First-principles data

MoNi5 in Cmmm (at 8 GPa) was studied in r2SCAN, where its N(E) within ~0.2 eV of EF equals 0.846 states/eV per atom.
Within mBEEF, Zr2MoRh in P4/mmm (with the lattice vectors of Zr2MoAg) is found to have a N(E) within ~0.2 eV of EF of 0.897 states/eV per atom and a mean carrier speed at the Fermi energy of 3.165 10⁵ m/s.
Within AM05+SOC, TiBiTe2 in P-6m2 is found to have a N(E) within ~0.2 eV of EF of 0.766 states/eV per atom, a largest local spin magnetic moment μ_spin of 0.225 μB and a magnitude of the largest atomic orbital magnetic moment of 0.012 μB.
Within HSE06, LaAuSi2 in R-3m (on the lattice of LaRhSi2) is found to have a N(E) within ~0.2 eV of EF of 0.117 states/eV per atom.
Within HSE12s, TaMoW6 in Cmmm is found to have a N(E) within ~0.2 eV of EF of 0.310 states/eV per atom.
Within r2SCAN+SOC, HfV3P2 in I4mm (ε_biax = +0.75% in the (110) plane) is found to have a N(E) within ~0.2 eV of EF of 0.729 states/eV per atom, a strain energy of 2.279 meV atom⁻¹ and a mean in-plane stress σ∥ (positive = tensile) of 3.376 GPa.
Within HSE06, Li2Ga in Cmcm (+1% uniaxial strain along [010]) is found to have a N(E) within ~0.2 eV of EF of 0.197 states/eV per atom, a strain energy of 0.250 meV atom⁻¹ and a uniaxial stress (tension positive) of 0.433 GPa.
Mg2PtAg in Fm-3m was studied in BLYP, where its N(E) within ~0.2 eV of EF equals 0.320 states/eV per atom and its mean carrier speed at the Fermi energy equals 10.43 10⁵ m/s.